First-principles data

Task: estimate the HSE12s result for the (11-20) face of Ge1 N2 Si1 V4 (P-6m2, no. 187) (t_film = 7.3 Å).
Answer: vacuum work function 4.12 eV

Q: What does GGA-PBEsol give for a sheet of Ga2S2Te?
A: The vacuum work function is 5.39 eV.

Task: estimate the r²SCAN result for the (11-20) face of In1 Sb1 Sn1 (P3m1, no. 156) (t_film = 10.7 Å).
Answer: vacuum work function 4.18 eV

Q: What does HSEsol give for the (010) face of Ge1 S3 Sc6 Se2 (C2/m, no. 12) (t_film = 5.6 Å)?
A: The vacuum work function is 2.87 eV.

Q: What does GGA-PBEsol give for the (001) surface of Y4Ge2N (I4/mmm) (22.6 Å film)?
A: The vacuum work function is 2.89 eV.

Task: estimate the GGA-PBEsol result for a thin film exposing the (010) face of As3 Fe2 Ti4 (t_film ≈ 11 Å, surface ∥ parent {10-10}_hex, Nb replacing the outermost Ti).
Answer: vacuum work function 4.10 eV

Task: estimate the r²SCAN result for the (11-20) face of Co3 Ir2 Rh1 (P3m1, no. 156) (t_film = 7.9 Å) (remark: doubtful).
Answer: vacuum work function 4.59 eV

Task: estimate the r²SCAN result for the (100) face of In1 N1 Ti3 (C2/m, no. 12) (t_film = 13.3 Å).
Answer: vacuum work function 3.90 eV

Task: estimate the GGA-PBEsol result for a (010) film of Pt2B (about 8 Å thick, with Ni for the outermost Pt).
Answer: vacuum work function 4.77 eV

Task: estimate the GGA-PBEsol result for the (110) face of Al1 Co2 Ru1 (Fm-3m, no. 225) (t_film = 4.1 Å).
Answer: vacuum work function 4.88 eV

Task: estimate the MS0 result for the (110) face of ruthenium diboride (Pmmn, no. 59) (t_film = 7.3 Å).
Answer: vacuum work function 5.30 eV

Task: estimate the GGA-PBEsol result for the (010) face of Cu1 Ir2 Si3 Sr2 (Amm2, no. 38) (t_film = 4.2 Å).
Answer: vacuum work function 3.18 eV

Q: What does r²SCAN give for the (110) surface of Pd4SiP (I41/amd) (6.0 Å film)?
A: The vacuum work function is 4.63 eV.

Q: What does optPBE-vdW give for the (11-20) face of Au5 Cu1 Sn6 (P-31m, no. 162) (t_film = 7.4 Å)?
A: The vacuum work function is 4.39 eV.

Q: What does WC give for a thin film exposing the (110) face of tin monoarsenide (~12 Å thick, outermost Sn replaced by Ge)?
A: The vacuum work function is 4.80 eV.

Q: What does HSE06 give for a thin film exposing the (001) face of P1 Pd1 Ti1 (thickness ≈ 11 Å, indices referred to the ordered cell, V substituted for the outermost Ti) (remark: doubtful)?
A: The vacuum work function is 4.45 eV.

Q: What does BEEF-vdW give for a thin film exposing the (10-10) face of Fe3 Ga1 (~13 Å thick, outermost Fe replaced by Co)?
A: The vacuum work function is 4.86 eV.

Q: What does TM give for the (100) face of Ag2 Cu4 Ni1 (I4mm, no. 107) (t_film = 6.9 Å) (remark: doubtful: the cells may differ in a second way, such as a distortion that only some of them made, so their differences needn't come from the stated change)?
A: The vacuum work function is 4.34 eV.

Q: What does rMS-RPBEl give for the (110) face of Ga1 Y1 Zr2 (Cmcm, no. 63) (t_film = 8.3 Å)?
A: The vacuum work function is 2.97 eV.

Q: What does r²SCAN give for the (100) surface of CaLa2Pd2 (P4/mbm) (11.9 Å film)?
A: The vacuum work function is 2.73 eV.

Q: What does r²SCAN+SOC give for the (100) surface of TaNbNi (Fddd) (5.0 Å film)?
A: The vacuum work function is 4.28 eV.

Task: estimate the LDA result for the (100) face of GdFeO3-type bismuth manganese trioxide (t_film = 11.2 Å) (remark: doubtful).
Answer: vacuum work function 4.83 eV

Q: What does BEEF-vdW give for a 2D form of Mo3 Re1 S10 W1 (Cm, no. 8) (1-layer-thick film)?
A: The vacuum work function is 4.44 eV.

Q: What does HSEsol give for a thin film exposing the (110) face of Al5 Cu4 Rh1 (film thickness ~9 Å, {310}-oriented with respect to the parent cubic axes)?
A: The vacuum work function is 4.26 eV.